First-principles data

[HSE06] (001) monoclinic Co6Cu surface (C2/m, No. 12), film thickness 14.7 Å: work function φ = 4.18 eV
[PBEsol] LiCe2O3H (Immm), (100) surface, 5.2 Å film: electronic density of states near the Fermi level (within about 0.2 eV) = 1.456 states/eV per atom, near-EF spin polarization = 85.63 %, maximum site-projected spin moment = 0.743 μ_B